- Lu8Si5C (I-4): HSE06 theoretical band gap 0.00 eV
- Zr2Al (P63/mmc), on the lattice of Ti2Al: PBEsol theoretical band gap 0.00 eV [experiment: unstrained Zr2Al (phase not stated): band gap = 0 eV (metallic, no gap)]